Computed values

According to r2SCAN+rVV10, Ca- and W-codoped o-ZrO₂ (Pca2₁), Ca at 3.12% and W at 3.12% of the cation sublattice (stress-free, one quasi-random Zr30CaWO64 cell, single domain, axis 1 the long one and 3 along the polarization as counted from fluorite) has a clamped-ion term e33^(0) of 0.65 C m⁻², an internal-strain contribution to the piezoelectric constant e33 of -2.41 C m⁻² and an elastic constant C33 without internal-strain relaxation of 422 GPa.

According to rev-vdW-DF2, the dissociation of adsorbed OC(O)CC(O)O into adsorbed OC(O)CCO and O on Ir(100) (remark: not checked against measurements) has a ΔrE for separately adsorbed species of 0.38 eV.

At the r2SCAN level, Y at an Ti site in a-Ti₄₂Si₈N₅₀ (mean over sites) (remark: not checked against measurements; a learned potential made the glass; some hops differ from the host atom's; other atoms move most in some hops; sites were chosen for an easy hop of the host's atom) shows an activation energy offset from titanium self-diffusion by vacancy hopping (migration energy difference minus vacancy binding energy) of -0.74 eV.

At the r2SCAN molecular dynamics level, one impact of a neutral 50 eV Xe atom on fluorinated monoclinic HfO2(-111), with 18.3 F per nm² (incident along the normal, on a line that passes 1.14 Å from F 1.0 Å above the top and 1.30 Å from Hf 0.5 Å below the top, slab at 0 K, depths below the host's highest atom, negative above it) (remark: one trajectory, not a mean) shows a slab kinetic energy at 412.5 fs of 12.65 eV and a slab kinetic energy at 454.5 fs of 12.22 eV.

At the ωB97M-V/SMD//B3LYP-D4 level, the reaction SiF₃-SiH₂OH + OH⁻ (Si-Si cleavage, aqueous, Si cluster model) (3 further explicit waters, etchant at 1 mol/L, associative path) (remark: this method missed its lab check) shows an electronic energy of the post-reaction complex with respect to the separated reactants of -276.3 kJ mol⁻¹.

At the HSE06 level, Ge on C's site next to N on C's site in C [Fd-3m] (in its lowest form at each charge) shows a charge-state +1 relaxation volume, Fermi level pinned to the valence band edge of 10.3 Å^3, a relaxation volume for q = +1, EF at the CBM of 11.2 Å^3, a dE_f/dε_∥ ((001) biaxial strain, tension positive, charge state +1, EF = E_VBM) of -533 meV/%, a rate of change of the formation energy with uniaxial-stress tensile strain along [110], q = +1, Fermi energy at the valence band edge, lowest value over orientations of -274 meV/% and a max. dE_f/dε over orientations (uniaxial stress ∥ [110], tensile ε > 0, q = +1, EF = E_VBM) of -254 meV/%.

At the r2SCAN level, interstitial H in amorphous In-Ga-Sn-Zn oxide (In:Ga:Sn:Zn = 2:1:1:2) (charge +1, as a hydroxyl whose O is bonded to Ga at 1.82 Å, Ga at 2.20 Å, with the next O 1.79 Å from H) (remark: a learned potential made the glass; this method's wavenumbers just missed their lab check) shows a harmonic O–H stretch wavenumber of 3284 cm^-1, a d_O-H of 0.987 Å and a net Bader charge of H of 0.63 e.

According to RPBE//r2SCAN+rVV10, the etch step CH2F2(g) → CH2F (on 1 Cu) + F (on 1 Cu), with the surface's Cu-Cu and Cu-Cu formed (CH2F2 breaking its C-F bond) on bare Cu2O(111) (1.24 nm² cell) (remark: not checked against measurements; a higher saddle may lie on the way; the saddle covers only a later part of the step; the saddle covers only part of the step; the surface is metastable, as it has a lower form) has an Ea (reverse) of 0.69 eV.

At the rev-vdW-DF2 level, the band of the O-H stretch of weakly hydrogen-bonded OH bonded to two Zn (one mode per cell) at the reacting site after the step O-AlCl2* + H2O → O-AlCl(OH)* + HCl (earlier: AlCl3 monomer binds at O-H and loses Cl as HCl) on InGaZnO₄ (amorphous, surface OH: 6.9 nm⁻²) (1.2 nm² cell) (remark: not checked against measurements; one small patch, and a learned potential made the glass; the product may have lower forms) shows an absolute IR intensity A per cell (E-field perpendicular to the surface) of 12 km/mol.

According to PBEsol on rescaled r2SCAN geometries, a free-standing 1.09 nm thick (112) film of NbP [I41md] (10 atomic layers, unlike faces with the top one Nb-terminated, with 3.4 F atoms/nm² adsorbed in an ordered layer on the top face, 300 K, current along [11-1]) (remark: not checked against measurements; functionals differ widely on its moments) has a ballistic Landauer conductance per unit width at μ − EF = -0.2 eV of 1.84 G₀/nm, a ballistic Landauer conductance per unit width at μ − EF = -0.1 eV of 2.14 G₀/nm, a ballistic Landauer conductance per unit width at μ − EF = +0.1 eV of 2.52 G₀/nm and a ballistic Landauer conductance per unit width at μ − EF = +0.2 eV of 2.66 G₀/nm.

According to r2SCAN, I trapped at a vacancy of C in TiC [Fm-3m] (I next to 6 Ti and 12 C) has an I vibrational energy ħω (lowest of three modes, frozen host lattice) of 30 meV, a second-lowest of the three local vibrational mode energies of I (host atoms fixed) of 30 meV and a vibrational quantum hν of I in a rigid host (stiffest of three modes) of 30 meV.

At the rev-vdW-DF2 level, HCOOH* dissociation to COOH* and H* on the Rh(111) surface with 1.9 preadsorbed EtCp ligands per nm² (1.57 nm² cell) (remark: this method missed its lab check on clean surfaces' barriers; any barrier to entering the layer is left out) shows an ETS relative to the gas-phase reactant of -0.20 eV.